First-principles data

Within DFT (r2SCAN), Cd2 Np1 O8 Rh1 [Cmmm] is found to have a distance to the next valence band of its spin of 0.12 eV.
Within DFT (r2SCAN), Mg1 O6 Pt1 Sc2 [R-3] is found to have a field gradient Vzz (Mg) of 0.52 ×10²¹ V/m², a field gradient's asymmetry (Mg) of 0.00, a quadrupole coupling size (Mg) of 2.51 MHz, a highest NQR line (Mg) of 0.754 MHz, a field gradient Vzz (Sc) of 6.16 ×10²¹ V/m² and a field gradient's asymmetry (Sc) of 0.00.
Ce1 Cs1 Ni1 S3 [Cmcm] was studied in r²SCAN+rVV10, where its energy above hull equals 18 meV/atom, its cohesive energy equals 4.79 eV/atom and its density equals 4.51 g/cm³.
Ca3 Ga4 Ir2 [C2/m] was studied in DFT (r2SCAN), where its resistivity times mean free path along worst axis equals 54.5 ×10⁻¹⁶ Ω m².
Within DFT (r2SCAN), LaCrO4(OH) [P21/c] is found to have a gap slope with pressure of -21.8 meV/GPa, a calculated gap slope with log volume of 1.61 eV, a calculated least direct gap slope with log volume of 0.99 eV and a hydrostatic bulk modulus of 73.8 GPa.
Within r²SCAN+rVV10, Rb1 Te5 Tl1 [Cm] is found to have an electron mass (at 23° from [101]) of 0.055 m_e and an electron mass (across that direction) of 0.94 m_e.
Within DFT (r2SCAN), Sc1 Se2 [C2/m] is found to have a bulk over shear modulus of 2.25, a longitudinal sound speed of 4.73 km/s, a transverse sound speed of 2.50 km/s, a mean sound speed of 2.79 km/s, a Debye temperature of 292 K and a minimum lattice thermal conductivity of 0.67 W/(m K).
Within DFT (r2SCAN), strontium hafnate [Imma] is found to have a gap slope with pressure of 16.2 meV/GPa, a calculated gap slope with log volume of -2.70 eV, a calculated least direct gap slope with log volume of -1.04 eV and a hydrostatic bulk modulus of 167 GPa.
Sc2MgHfP4 [P2/m] was studied in DFT (r2SCAN), where its electrons per atom (filled shells, Sc 3d) equals 1.8, its electrons per atom (filled shells, Hf 5d) equals 2.9, its electrons per atom (filled shells, P 3p) equals 4.2 and its band centre from the Fermi level (filled shells, P 3p) equals -2.66 eV.
Cl6 Na1 Sc1 Sn1 [P-31c] was studied in r²SCAN+rVV10, where its quadrupole coupling size (Cl) equals 15.9 MHz and its highest NQR line (Cl) equals 8.41 MHz.
Within DFT (r2SCAN), Cr5Te4Se4 [C2/m] is found to have a sizes of spin moments (with spin-orbit coupling, Te) of 0.22 μB, a sizes of spin moments (with spin-orbit coupling, Se) of 0.17 μB and a net spin moment (with spin-orbit coupling) of 14.41 μB per formula unit.
Ni9 Sc2 Sn1 [P4/mmm] was studied in DFT (r2SCAN), where its elastic constant (C11) equals 247 GPa, its elastic constant (C12) equals 127 GPa, its elastic constant (C13) equals 135 GPa, its elastic constant (C33) equals 237 GPa, its elastic constant (C44) equals 106 GPa and its elastic constant (C66) equals 102 GPa.